First-principles data

## monoclinic Al4 B3 Ga1 Sb8 in Cm, No. 8
SevenNet-0 (machine-learned potential) results
isotropic shear modulus μ (Hill approximation): 17.36 GPa
Young's modulus (Voigt–Reuss–Hill average): 47.32 GPa
Poisson's ratio (Hill): 0.363
empirically estimated Vickers hardness: 2.622 GPa
aggregate compressional wave velocity V_P: 4.032 km s⁻¹
transverse sound velocity v_t of the polycrystalline aggregate: 1.872 km s⁻¹

## trigonal Hg4 Pb2 S1 Se5 in P3m1, No. 156
DFT (PBEsol) results
V/N: 31.0 A^3/atom

## tetragonal K3AlF6 (potassium hexafluoroaluminate) in I4/mmm, No. 139
DFT (PBEsol) results
remark: doubtful
hole effective mass m_h* harmonically averaged over directions: 6.064 mₑ

## monoclinic H8 N2 S2 Sn4 in C2/c, No. 15, -1% biaxial strain in the (001) plane
HSE06 hybrid DFT results
calculated E_gap: 2.48 eV